Computed values

1. CdMg2S3 (No. 119): LDA stiffness matrix element C33 73.84 GPa, stiffness matrix element C44 28.08 GPa, polycrystalline Poisson's ratio ν (Hill average) 0.368, longitudinal sound velocity vl (polycrystalline) 5.284 km s⁻¹, polycrystalline transverse sound velocity 2.417 km s⁻¹, Debye temperature ΘD from the average sound velocity 287.5 K
2. HfLiZn (No. 187): PET-OMat-S (machine-learned potential) average volume per atom 17.0 Å³ per atom
3. ordered TiMoS2.5Se1.5 (No. 156): GFN1-xTB (tight binding) (remark: doubtful: it relaxed to a cell whose proportions differ from the given one's by over 8%) average volume per atom 18.3 Å³ per atom
4. MgV2O5 (No. 63): HSE largest on-site spin moment 0.786 μB
5. InSbS3 (No. 36), uniaxial [010] strain of +1.2%: PET-OMat-S+D3(BJ) (machine-learned potential) average volume per atom 23.6 Å³ per atom
6. Hf2TiSe4S2 (C2/m): LDA (remark: doubtful: it includes the strain energy of another functional's geometry) ΔHf -1.36 eV per atom
7. C54 titanium disilicide (No. 70): GGA-PBEsol ρ(300 K) 10.8 μΩ·cm; vs observed: resistivity 16.1 μΩ cm
8. Ca2RhPt3 (No. 166), +2.25% shear, axes [1-100] and [0001]: HSE frequency of the lowest Γ-point optical mode (negative values denote imaginary frequencies) 76.12 cm^-1
9. IrPtAl4 (No. 12): MACE-MPA-0 (machine-learned potential) (remark: without LO-TO splitting) highest optical phonon frequency at Γ 425 cm^-1
10. Sr2Ge3Al5 (No. 115): HISS calculated band-gap energy 0.00 eV
11. ordered Ba2Si0.5Ge0.5Te2Se2 (No. 6): vdW-DF-cx calculated lowest direct band-gap energy E_dir 1.066 eV
12. CuGeSbTe (No. 160): v2-sregTM density of states within about 0.2 eV of the Fermi energy 0.197 states/eV per atom, avg. Fermi velocity vF 4.870 10⁵ m/s